Computed values

With GGA-PBEsol, we obtain for an Al3 Ga1 S6(010) slab [Cm] (3.6-Å-thick slab) an ionization potential of 5.60 eV.
With HSE06@PBE, we obtain for an isolated sheet of 1T-hafnium diselenide [P-3m1] (3 ML) an ionization potential of 5.97 eV.
Calculations on a wurtzite zinc selenide(10-10) slab [P6_3mc] (3.4-Å-thick slab) with GGA-PBEsol yield an ionization potential of 5.72 eV. In the lab, ZnSe (phase not stated) shows an ionisation energy of 6.82 eV (photothreshold).
With HSE06 hybrid DFT, we obtain for the (010) surface of HfTiO4 [P21/m] (7.7 Å film) an ionization potential of 8.51 eV.
Calculations on a fluorite-type strontium fluoride(110) slab (10.0-Å-thick slab) with GGA-PBE yield an ionization potential of 5.95 eV. In the lab, SrF2 (Fm-3m) shows an ionisation energy of 10.96 eV (printed as work function, counted from valence band top).
Calculations on a Cd1 Hg1 Te2(100) slab [Pmn2_1] (9.2-Å-thick slab) with TPSS yield an ionization potential of 5.23 eV.
With DFT-LDA, we obtain for an isolated sheet of 2H-molybdenum ditelluride (1L) an ionization potential of 5.15 eV. Experiment gives MoTe2 (P63/mmc) an ionisation energy of 4.9 eV ((0001) face, photoemission).
With RPBE, we obtain for a Ge1 O4 Sn1(001) slab [P2_1/c] (9.8-Å-thick slab) an ionization potential of 7.21 eV.